crystal	symmetry	case	theory	remark	result
clean W(110) surface after addition of 3.5 F/nm²	-	recoil ejection of WF from the surface, kick along the outward normal to the group WF as a whole with ligands that it shared with its neighbours, which has 10 W-W and 1 F-W bonds to the surface and whose W lies 1.57 Å below the highest atom, 0.85 nm² cell at 0 K	DFT (r2SCAN)	-	average W-W bond length to the surface before the kick 2.90 Å; F–W bond length to the surface before the recoil 2.10 Å; intra-group W-F bond length in the unkicked structure 2.14 Å; net charge of the group from Bader analysis before the impulse -0.46 e; pre-kick Bader charge of the kicked W 0.22 e; average net atomic charge (Bader) per W atom bonded to it before the recoil is applied 0.09 e
HfO2	Pca21	Sc on Hf's site next to Ta on Hf's site, charge -1, spin 1/2, about C1 symmetry, nucleus: Hf with 7 O at 2.03 to 2.26 Å, 3.41 Å from the atom with the most spin	PBEsol on HSE06 geometries	the electron may be partly the host's own	site spin magnetisation (Voronoi-cell integration) 0.013 electrons
Cl/NbSi2(10-12) (adatom, Si-terminated surface, preadsorbed N(CH3)2 at 3.9 nm⁻²)	-	1.53 nm² surface supercell	rev-vdW-DF2	the surface itself rearranges	shortest interfacial Cl–Nb bond, adsorbate Cl to surface Nb 2.51 Å
bare a-Al2O3	-	O atom (in C2H3O2; bonded to C, and to Al of the surface) of reacted acetic acid (split into C2H3O2 (on Al) and H (on O)), at a coverage of 0.90/nm²	PBEsol ΔSCF on r2SCAN+rVV10 geometries	one small patch, and a learned potential made the glass; other products may be lower	O 1s BE (vs. E_vac of the adsorbate-free surface, one-point calibration to experiment) 538.07 eV; oxygen 1s core-electron binding energy shift (ΔCEBE) from the same level in the substrate 1.18 eV
gaseous GeMe3(acac)	-	name: (acetylacetonato)trimethylgermane	binary-encounter-Bethe (BEB) theory on Hartree-Fock orbitals with an ωB97M-V threshold	this method missed its lab check	maximum total electron-impact ionization cross section 25.7 Å²
Ir	Fm-3m, cubic	Cl-O pair (both atoms off-center substitutionals on Ir sites), 108-site supercell, 3.04 Å apart, on lattice sites 3.85 Å apart, sharing no host neighbours, Cl beside 3 Ir, O beside 3 Ir	DFT (r2SCAN)	-	nearest O–Ir separation 1.99 Å; distance of the oxygen atom from its nominal lattice position 1.16 Å
hydroxylated MgO(111) surface with 13.1 bridging OH groups per nm²	-	Cl atom (bonded to Mo; one of 2 alike) of intact adsorbed MoO2Cl2, at a coverage of 1.09/nm²	r2SCAN on r2SCAN+rVV10 geometries	a bond of the surface opens	initial-state Bader charge of Cl (no core hole) -0.50 e; peak-to-peak variation of the initial-state chlorine 2p3/2 shift among like atoms 0.19 eV
amorphous Ga-Zn oxide (Ga:Zn = 1:2)	-	O atom (bonded to 1 Ga and 3 Zn; 3.20 Å from the defect) at interstitial H (charge +1; as a hydroxyl; nearest metals Ga at 2.5 Å, Zn at 2.6 Å, Zn at 2.7 Å, Ga at 2.8 Å and Zn at 3.0 Å)	DFT (r2SCAN)	not checked against measurements; a learned potential made the glass; includes a lasting rearrangement of the glass; without the cell's charged background, about 0.2 eV higher per unit of positive charge; with the core hole its sign may differ	initial-state O 1s binding energy relative to the average for oxygen in the defect-free film -0.69 eV; initial-state chemical shift of the O 1s XPS binding energy from the same atom's defect-free value 0.00 eV
(001)-oriented silicon with a chemisorbed hydrogen adlayer (2×1 reconstruction)	-	reaction GeH3SiH3(g) + H* → SiH3* + GeH4(g) (exchange with a surface group; the molecule's Si atom gives one of its own H atoms to the leaving group, and takes the surface's) at a surface Si atom, 2.36 nm² surface cell	rev-vdW-DF2//r2SCAN+rVV10	not checked against measurements; a lower path may exist	activation energy Ea measured from the adsorbed state 1.90 eV; ΔE‡ relative to separated reactants 1.52 eV; reverse activation barrier Ea,r with respect to the adsorbed products 1.86 eV; overall barrier Eb (biggest climb from any state to a downstream state, up to and including desorption) 1.90 eV
CoSi2	#225	F_{i}, HF and H2 partial pressures of 1 bar each, compound formation neglected	PBEsol on rescaled r2SCAN geometries	not checked against measurements	base-10 logarithm of the solid solubility of fluorine at 100 °C in atoms per matrix atom -32.5; base-10 logarithm of the solid solubility of fluorine at 400 °C in atoms per matrix atom -19.4; base-10 logarithm of the solid solubility of fluorine at 800 °C in atoms per matrix atom -13.2
aqueous-phase hydrolysis of the In-P linkage by water in the In(OH)2(H2O)-PH2 cluster representing InP	-	hydrolysis in pure water, 3 additional explicit water molecules	LC-ωPBE-D3(BJ)/SMD//B3LYP-D4	this method missed its lab check; no saddle was found, so a constrained structure stands in for it; includes the metal's uptake of water; the metal may hold too few waters	G_rel(TS2) at 25 °C (In–P bond rupture, isolated reactants = 0) 28.9 kJ/mol
HCO on Mo(110) in the presence of preadsorbed acac (2.3 ligands/nm²)	-	1.75 nm² cell, acac: acetylacetonate	r2SCAN+rVV10//rev-vdW-DF2	the same calculation in rev-vdW-DF2 missed its lab check on clean surfaces; the layer rearranges into a higher form than its reference, and a lower one may exist; the layer has a lower arrangement that the search missed	formation energy referenced to gas-phase CH4, H2O and H2 0.70 eV